Computed values

According to HSE06, a Ga dangling bond (backed by two As and one O) near the interface of Al2O3 on Ga-terminated GaAs(001) (0.8 Å into the GaAs from interface 1, the upper cation-terminated (001) face of GaAs against Al2O3, total charge 0, reaction: Ga-H + HF → Ga-F + H2) (remark: one path at one site in one model; the start was held apart, and is no minimum; not checked against measurements) has an E(initial) w.r.t. isolated passivated site (q = 0) + gas-phase HF of 0.94 eV.

According to HSE06, a near-interface As dangling-bond trap with Al, Ga and In back bonds (one of each) for Al₂O₃ on As-terminated In₀.₅Ga₀.₅As(001) (1.0 Å into the In0.5Ga0.5As from interface 2, the lower As-terminated (001) face of In0.5Ga0.5As against Al2O3, total charge 0, reaction: As-H + HF → As-F + H2) (remark: one path at one site in one model; an end point may not be fully relaxed; the path dips below its start; not checked against measurements) has an E(initial) w.r.t. isolated passivated site (q = 0) + gas-phase HF of 0.11 eV.

At the r2SCAN level, a silicon dangling bond back-bonded to three silicon atoms near the interface of Al₂O₃ with Si(001) (0.9 Å into the Si from interface 1, the upper (001) face of Si against Al2O3, total charge 0, reaction: Si-H + HF → Si-F + H2) (remark: one path at one site in one model; the bonds that change differ from those named; not checked against measurements) shows an E(initial) w.r.t. isolated passivated site (q = 0) + gas-phase HF of -0.34 eV, a transition-state energy relative to the isolated neutral passivated site and gas-phase HF of 1.46 eV, an energy of the reaction end point, taking the isolated charge-neutral passivated site plus HF(g) as zero of -0.38 eV and a reaction energy for infinitely separated reactants and products of -0.91 eV.

At the HISS level, an O₂Si≡Si• centre near the SiO₂/Si(110) interface (1.4 Å into the amorphous SiO2 from interface 1, total charge 0, reaction: Si-H + HF → Si-F + H2) (remark: one path at one site in one model; not checked against measurements) shows an E(initial) w.r.t. isolated passivated site (q = 0) + gas-phase HF of -0.26 eV, a transition-state energy relative to the isolated neutral passivated site and gas-phase HF of 1.40 eV and a reaction energy for infinitely separated reactants and products of -1.37 eV.

At the HSE06 level, a germanium dangling bond back-bonded to three germanium atoms near the interface of GeO₂ with Ge(001) (0.9 Å into the Ge from interface 1, total charge 0, reaction: Ge-H + HF → Ge-F + H2) (remark: one path at one site in one model; may include a change elsewhere in the stack; not checked against measurements) shows an E(initial) w.r.t. isolated passivated site (q = 0) + gas-phase HF of 0.01 eV, a transition-state energy relative to the isolated neutral passivated site and gas-phase HF of 1.78 eV, an energy of the reaction end point, taking the isolated charge-neutral passivated site plus HF(g) as zero of 0.33 eV and a reaction energy for infinitely separated reactants and products of 0.16 eV.

According to RPBE, a Si dangling bond (backed by two Si and one Ge, a model of the Pb1 centre) near the interface of SiO₂ on biaxially strained Si₀.₇₅Ge₀.₂₅(001) (in-plane lattice constant of Si) (1.0 Å into the Si0.75Ge0.25 from interface 1, total charge 0, reaction: Si-H + HF → Si-F + H2) (remark: one path at one site in one model; the reactants have a lower arrangement; not checked against measurements) has an E(initial) w.r.t. isolated passivated site (q = 0) + gas-phase HF of 0.42 eV.

According to HISS, a Si dangling bond (backed by two N and one O) near the interface of Si2N2O on Si(001) (3.4 Å into the amorphous Si2N2O from interface 2, total charge 0, reaction: Si-H + HF → Si-F + H2) (remark: one path at one site in one model; the reactants have a lower arrangement; not checked against measurements) has an E(initial) w.r.t. isolated passivated site (q = 0) + gas-phase HF of 0.26 eV.

At the r2SCAN level, a threefold-coordinated Si atom with one dangling bond and three N neighbours, near the interface between Si₃N₄ and the polar faces of GaN (5.1 Å into the amorphous Si3N4 from interface 2, the N face, (000-1), of GaN against Si3N4, total charge 0, reaction: Si-H + HF → Si-F + H2) (remark: one path at one site in one model; not checked against measurements) shows an E(initial) w.r.t. isolated passivated site (q = 0) + gas-phase HF of 0.02 eV, a transition-state energy relative to the isolated neutral passivated site and gas-phase HF of 1.71 eV, an energy of the reaction end point, taking the isolated charge-neutral passivated site plus HF(g) as zero of 1.02 eV and a reaction energy for infinitely separated reactants and products of -1.32 eV.

At the r2SCAN+rVV10 level, a Si dangling bond (backed by two Si and one O) near the interface of HfO2/SiO2 on Si(001) (0.5 Å into the Si from interface 4, the lower (001) face of Si against SiO2, total charge 0, reaction: among the atoms of Si-H + HF, a step that breaks Si-H, O-H and Hf-F and forms Si-F, Hf-H and H-H) (remark: one path at one site in one model; the start differs between HSE06 and r2SCAN; not checked against measurements) shows an E(initial) w.r.t. isolated passivated site (q = 0) + gas-phase HF of -0.74 eV.

At the r2SCAN+rVV10 level, a threefold-coordinated Si atom with one dangling bond and three N neighbours, near the interface between Si₃N₄ and the polar faces of Al₀.₂₅Ga₀.₇₅N (5.1 Å into the amorphous Si3N4 from interface 2, the N face, (000-1), of Al0.25Ga0.75N against Si3N4, total charge 0, reaction: Si-H + HF → Si-F + H2) (remark: one path at one site in one model; not checked against measurements) shows an E(initial) w.r.t. isolated passivated site (q = 0) + gas-phase HF of -0.17 eV, a transition-state energy relative to the isolated neutral passivated site and gas-phase HF of 1.52 eV, an energy of the reaction end point, taking the isolated charge-neutral passivated site plus HF(g) as zero of 0.83 eV and a reaction energy for infinitely separated reactants and products of -1.40 eV.

According to r2SCAN, a near-interface Ga dangling bond with three N back-bonds at Al₂O₃/Al₀.₂₅Ga₀.₇₅N(0001) (0.9 Å into the Al0.25Ga0.75N from interface 1, the Ga face, (0001), of Al0.25Ga0.75N against Al2O3, total charge 0, reaction: Ga-H + HF → Ga-F + H2) (remark: one path at one site in one model; an end point may not be fully relaxed; not checked against measurements) has an E(initial) w.r.t. isolated passivated site (q = 0) + gas-phase HF of 0.41 eV, a transition-state energy relative to the isolated neutral passivated site and gas-phase HF of 0.66 eV and a reaction energy for infinitely separated reactants and products of -1.05 eV.

At the HSE06 level, a Si dangling bond (backed by three Si, a centre of the Pb family) near the interface of Si4O5N2 on Si(001) (0.9 Å into the Si from interface 1, total charge 0, reaction: Si-H + HF → Si-F + H2) (remark: one path at one site in one model; the reactants have a lower arrangement; not checked against measurements) shows an E(initial) w.r.t. isolated passivated site (q = 0) + gas-phase HF of 0.75 eV.

According to r2SCAN, a near-interface dangling-bond defect on a Si atom bonded to three C atoms, in SiO₂ on the polar (0001)/(000-1) surfaces of 4H-SiC (0.8 Å into the 4H-SiC from interface 1, the Si face, (0001), of 4H-SiC against SiO2, total charge 0, reaction: Si-H + HF → Si-F + H2) (remark: one path at one site in one model; not checked against measurements) has an E(initial) w.r.t. isolated passivated site (q = 0) + gas-phase HF of -0.40 eV, a transition-state energy relative to the isolated neutral passivated site and gas-phase HF of 0.96 eV, an energy of the reaction end point, taking the isolated charge-neutral passivated site plus HF(g) as zero of -1.02 eV and a reaction energy for infinitely separated reactants and products of -1.09 eV.

According to HSE06, Si dangling-bond defect backed by Ge, O and Si, one each, near the interface of HfO₂/SiO₂ on Si₀.₇₅Ge₀.₂₅(001) strained to Si (0.6 Å into the Si0.75Ge0.25 from interface 1, the upper (001) face of Si0.75Ge0.25 against SiO2, total charge 0, reaction: Si-H + HF → Si-F + H2) (remark: one path at one site in one model; not checked against measurements) has an E(initial) w.r.t. isolated passivated site (q = 0) + gas-phase HF of 0.67 eV, an energy of the reaction end point, taking the isolated charge-neutral passivated site plus HF(g) as zero of -0.88 eV and a reaction energy for infinitely separated reactants and products of -1.03 eV.